First-principles data

With DFT-PBEsol, we obtain for the tetragonal Ge1 Mo1 Si1(100) surface [I4mm] (4.9 Å slab) a density of states within about 0.2 eV of the Fermi level of 0.564 states/eV per atom.

Calculations on 3R-Ta2CS2 with PBE+D3(BJ) yield a theoretical band gap of 0.00 eV.

With TPSS, we obtain for trigonal N1 Ta1 Zr1 [P31m] a theoretical band gap of 0.00 eV.

With PBE+D3(BJ), we obtain for a sheet of 3R-NbS2 [R3m] (1 layer) a work function of 6.06 eV.

Calculations on the C49-TiSi2(001) surface (5.3 Å slab) with revPBE yield a work function of 4.21 eV. Experiment gives TiSi2 (Fddd) a work function of 3.95 eV.

Calculations on the (11-20) surface of WMoN2 [P3m1] (5.8 Å film) with DFT-PBEsol yield a mean distance to the nearest neighbour of 1.953 Å, a distance between the film's outermost nuclei of 4.639 Å and a shortest distance between two atoms of 1.914 Å.

Calculations on lead incorporated on the cobalt sublattice (Pb_Co) in HT-LiCoO2 (1 out of 7) with DFT-PBEsol yield a theoretical gap between filled and empty levels of 0.000 eV.

With DFT-PBE, we obtain for the β-ZrSi(010) surface [Cmcm] (9.9 Å slab) (remark: doubtful: it includes the strain energy of another functional's geometry) a surface energy of 2.06 J/m².